Simulation summary

With rev-vdW-DF2, we obtain for the reaction SiH4* → SiH3* + H* on Si-terminated C54-TiSi2(111) precovered with 10.3 Cl per nm² (1.36 nm² cell) (remark: the layer has a lower arrangement that the search missed; the surface itself rearranges; counts from the reactant's rearranged layer; the top may be too high, as its layer is in a higher form than the reactant's; may include a further rebuilding of the surface) a Si-H distance in the transition state (breaking bond) of 1.88 Å, a magnitude of the transition state's imaginary frequency (rigid slab) of 398 cm-1, a net Bader charge on the adsorbate in the transition state of -0.05 e and a zero-point correction to the forward barrier of -0.03 eV.